Calculated properties

| Compound | Space group | System | Functional | Result |
|---|---|---|---|---|
| Ni3PdH | Pm-3m | - | DFT-PBEsol | shear modulus 81 GPa; tensile modulus 215 GPa |
| Sr2IrSiSe6 | P-1 | - | DFT-r2SCAN | density 5.56 g/cm3; energy relative to the most stable decomposition products 69 meV atom⁻¹; E_coh 4.24 eV atom⁻¹ |
| Nb12CrGa5C6 | Amm2 | - | DFT-r2SCAN | calculated band-gap energy 0.00 eV |
| VTlH | Pmm2 | - | DFT-r2SCAN | density 9.25 g/cm3; energy relative to the most stable decomposition products 40 meV atom⁻¹; E_coh 3.18 eV atom⁻¹; density of states at the Fermi level 0.27 per eV per atom |
| TaMn | Pm-3m | double counting: fixed, bands: pbesol, kelvin: 600 | PBEsol+DMFT at 600 K with a fixed double counting | percentage of magnetic-ion-derived states at the poorer edge of the DMFT gap Eg, reported as 0 if Eg is zero or set by a wide band 0.00 %; site-averaged persistent magnetic moment μ_Mn in DMFT 0.06 μ_B |
| ScCo2Pt | Fmmm | - | DFT-r2SCAN | formation energy -0.59 eV atom⁻¹ |
| Sr3CoNbN4 | P21/c | - | DFT-r2SCAN | calculated band-gap energy 1.27 eV |
| nickel(II) sulfide(311) surface | Fm-3m | - | DFT-r2SCAN | surface formation energy 0.92 J/m2 |
| Mg3SbP | Pba2 | - | HSE06+D3 | net magnetization 0.00 μB/atom |
| β-lithium phosphate | - | - | G0W0 with the Bethe-Salpeter equation (from r2SCAN) | lowest G₀W₀-BSE excitation energy at Q = 0 8.72 eV; calculated exciton binding energy included in the optical gap 1.31 eV |
| TiTa3N6 | Cm | - | DFT-r2SCAN | density 9.25 g/cm3; energy relative to the most stable decomposition products 38 meV atom⁻¹; E_coh 7.10 eV atom⁻¹; density of states at the Fermi level 0.08 per eV per atom |
| Ba4TiIr2O12 | P63mc | - | DFT-r2SCAN | shear modulus 59 GPa; tensile modulus 151 GPa |
| InRhTiO5 | P-1 | - | DFT-r2SCAN | formation energy -2.05 eV atom⁻¹ |
| V3O4 | I41md | element: V | PBEsol+U+V (U and V by linear response) | largest magnetic moment on any atom calculated with PBEsol+U+V 1.89 μ_B |
| NiGaAlS4 | Imma | - | r2SCAN+rVV10 | formation energy -0.92 eV atom⁻¹ |
| HfTiMnNiSi2 | P31m | - | r2SCAN+rVV10 | shear modulus 79 GPa; tensile modulus 198 GPa |